1. α-PbO2-type TiO2 with 1 Bi for Ti and 1 Ta for Ti in 16 formula units, lowest arrangement found, stress-free: HSE06 on r2SCAN+rVV10 geometries (remark: the same calculation in r2SCAN+rVV10 missed its lab check; the rutile cell can't hold a distortion that may lower it; these methods wrongly put other TiO2 phases below rutile; the α-PbO2-type cell's phonons weren't tested) relative energy (rutile = 0) -31.7 meV per formula unit
2. In-Ga-Zn oxide (amorphous, 2:1:2 metal atomic ratio), O atom (bonded to 4 In; 3.94 Å from the defect) at interstitial H (charge -1; as a hydroxyl; nearest metals In at 2.6 Å, In at 2.6 Å, Zn at 2.8 Å, In at 2.9 Å and Zn at 3.1 Å): r2SCAN (remark: such values missed their lab check; a learned potential made the glass; it may ionize in a larger cell; metals trap two of the electrons, and in HSE06 such forms are almost never as stable as charge +1) ¹⁷O C_Q -2.45 MHz, η (EFG) 0.14
3. near-interface Si vacancy at nitrided SiO$_{2}$ on the polar faces of 4H-SiC, 3.2 Å into the 4H-SiC from interface 1, the Si face, (0001), of 4H-SiC against nitrided SiO2, at a site bonded to 4 C: HSE06 (remark: one site in one model; the defect moves or rebonds away from this site; its rebonding leaves an atom further out short of a bond; a broken-symmetry spin state; this method missed its lab check) vertical charge transition level (charge 0 to +1) above the valence-band maximum of 4H-SiC 1.37 eV, reorganisation energy released in charge state +1 after vertical charge transition from 0 0.43 eV, ΔQ (+1/0) 1.3 amu^½ Å
4. clean Cu(111) surface, band of the C-H stretch of CH bonded to two C and Ru (5 modes per cell) at the reacting site after the step RuCp2 → Ru(C5H5)* + C5H5*, simulation cell of 0.9 nm²: r2SCAN+rVV10 (remark: the product may have lower forms) ⟨d⟩ of the stretching bonds 1.081 Å, bond-projected interatomic force constant in Cartesian coordinates 33.9 eV/Å²
5. aqueous oxidation of the Si-H bond of Si-H at a corner of a ten-atom cage cut from silicon and capped with H, as on a (111) face (a cluster model of silicon) by H2O2 with HF, extra explicit H2O: 3, etchant: 1 M and preassociated, oxidation: single-step: ωB97M-V/SMD//B3LYP-D4 (remark: this method missed its lab check) gas-phase electronic contribution to the activation free energy at 25 °C 94.0 kJ mol⁻¹, continuum solvation correction ΔΔG_solv to the free-energy barrier at 25 °C 2.3 kJ mol⁻¹, ΔZPE term of the free-energy barrier ΔG‡ at 25 °C -4.2 kJ mol⁻¹, thermal contribution to the activation enthalpy (excluding zero-point energy) at 25 °C 2.2 kJ mol⁻¹, activation entropy term −TΔS‡ at 25 °C 50.5 kJ mol⁻¹
6. decomposition of adsorbed MoO$_{2}$Cl$_{2}$ to adsorbed MoO$_{2}$Cl and adsorbed Cl on silicon-terminated Mo$_{3}$Si(110) with 8.9 preadsorbed silicon atoms per square nanometer, A = 1.35 nm²: harmonic transition-state theory on rev-vdW-DF2 (remark: this method missed its lab check on clean surfaces' barriers; an adsorbed state may be short-lived; no saddle, as the path falls straight to the products; may be too fast, as any rise to the separated fragments isn't counted) 200 °C forward rate constant, log10(k/s⁻¹) 10.7, 300 °C forward rate constant, log10(k/s⁻¹) 10.9, 400 °C forward rate constant, log10(k/s⁻¹) 11.1
7. α-quartz SiO2 (P3221), S on O's site next to interstitial H, net spin 0 μB at charge +1 and 1 μB at charge 0, in a metastable form at charge 0: HSE06 (remark: one charge is never the lowest (negative U); from an extrapolated curve; such values missed their lab check) structural relaxation energy of the q = 0 state from the atomic positions of the q = +1 state 2.29 eV
8. clean Mo(110) surface, Si atom (bonded to 2 H and 2 N, and to 2 Mo of the surface) of intact adsorbed SiH2(NMe2)2, coverage 0.89 × 10¹⁴ cm⁻²: r2SCAN ΔSCF on r2SCAN+rVV10 geometries (remark: not checked against measurements) core-level Si 2p3/2 binding-energy shift (relative to Si bonded to 2 H and 2 N in gaseous SiH2(NMe2)2, after adding the adsorbate-free surface's work function) -1.15 eV, initial-state part of the Si 2p3/2 shift (relative to Si bonded to 2 H and 2 N in gaseous SiH2(NMe2)2, after adding the adsorbate-free surface's work function) 1.73 eV, final-state (screening) part of the Si 2p3/2 shift (relative to Si bonded to 2 H and 2 N in gaseous SiH2(NMe2)2, after adding the adsorbate-free surface's work function) -2.88 eV
9. the reaction CH3CCH* → CH3CC* + H* on Al-terminated Ni2Al3(10-11): harmonic transition-state theory on optB88-vdW//rev-vdW-DF2 (remark: the same calculation in rev-vdW-DF2 missed its lab check on barriers) 200 °C forward rate constant, log10(k/s⁻¹) -0.9, 300 °C forward rate constant, log10(k/s⁻¹) 1.7, 400 °C forward rate constant, log10(k/s⁻¹) 3.4, log10 of the reverse rate coefficient in s⁻¹ per surface site at 300 °C, for unit coverages of the reacting species 4.1, log10 of the reaction probability per gas-surface collision at 300 °C 0.0
10. substitutional potassium on an copper site in a-Cu$_{50}$Ta$_{50}$, mean across local environments, one per site: r2SCAN (remark: a learned potential made the glass) Bader charge on the K atom 0.48 e, volume of the Bader basin of K 13.7 Å3, m_K 0 μ_B, shortest interatomic distance from K 2.58 Å
11. In-Ga-Zn oxide (amorphous, 1:3:2 metal atomic ratio), Ga atom (neighbours O at 1.78, 1.82 and 1.83 Å; nearest metal Zn at 2.65 Å; 1.9 Å from the defect) at an O vacancy with one H 4.2 Å away (charge 0; as H on metal; the missing O was bonded to 2 In and 1 Ga; the metals nearest to the vacant site are Ga at 1.9 Å, Zn at 1.9 Å, Zn at 2.3 Å, In at 3.1 Å and Ga at 3.8 Å): r2SCAN (remark: not checked against measurements; a learned potential made the glass; this method's Ga and In couplings were 30 to 70% too small in two measured radicals; the isotropic part lacks core polarization; this form is never the stable one in HSE06) Ga-69 isotropic HFCC 604 MHz, smallest-magnitude principal value of the ⁶⁹Ga hyperfine tensor 562 MHz, ⁶⁹Ga hyperfine coupling A$_{yy}$ (intermediate-magnitude principal value) 566 MHz, principal ⁶⁹Ga HFCC (largest in magnitude) 685 MHz
12. bulk InP (F-43m) in which 3.12% of the indium sites are occupied by zirconium (impurity density 6.1×10²⁰ cm⁻³), supercell with periodic neutral dopants, lattice constants from r2SCAN+rVV10 for the undoped host, -42m site, no spin-orbit: LAK on r2SCAN geometries (remark: the same calculation in HSE06 missed its lab check; another form is close in energy, and other methods may prefer it; other states lie between the host-like edges) calculated change in the gap between the host-like VBM and CBM on doping 0.139 eV
13. alpha-molybdenum trioxide, Au$_{Mo}$: DD-RSH-CAM zero-phonon line energy E$_{ZPL}$ for capture of an electron by the defect with charge +1 2.75 eV, reorganisation energy λ for electron capture by a centre of charge +1 0.77 eV, average phonon energy for electron capture in charge state +1 100 meV, Huang–Rhys factor (lower bound) for electron capture in the +1 charge state 7.6, classical ΔE$_{b}$ for nonradiative electron capture at charge +1 1.29 eV, photoluminescence peak energy for radiative recombination of a conduction-band electron with the defect in charge state +1 1.99 eV
14. fluorinated ZnO(10$\bar{1}$0) (wurtzite) with F at 11.9 per nm², surface O atom (bonded to H and 3 Zn; 1.7 Å below the adsorbate-free surface's top heavy atom) beside reacted HF (split into F (on Zn) and H (on O)), coverage 0.75 × 10¹⁴ cm⁻²: r2SCAN on r2SCAN+rVV10 geometries (remark: the surface is metastable, as it has a lower form; other products may be lower) ground-state q$_{Bader}$(O) -1.28 e, O Bader charge (core-hole state, incl. hole charge) -0.98 e
15. amorphous In-Zn-O with In:Zn = 5:1, O atom (neighbours In at 2.04 Å (which has 6 O), In at 2.09 Å (6 O), In at 2.09 Å (5 O)), undefected host, quenched structure no. 5: HSE06 ΔSCF on r2SCAN geometries (remark: not checked against measurements; a learned potential made the glass) O 1s BE shift vs. mean O BE of the defect-free film -0.45 eV
16. a-Al$_{2}$O$_{3}$ between two TaN(001) contacts, O atom (bonded to 2 Al at 1.80 to 1.95 Å and 1 Ta at 2.12 Å; 1.9 Å into the amorphous Al2O3 from the electrode's outer plane) in a stack: LAK ΔSCF on r2SCAN geometries (remark: atoms' shifts narrowly missed their lab check; one small model of the interface; the stack has a lower, rebuilt form; the shift's zero is unsure by a few tenths of an eV) O 1s binding energy shift relative to the average in amorphous Al$_{2}$O$_{3}$ at 3 to 5.5 Å from the metal -1.17 eV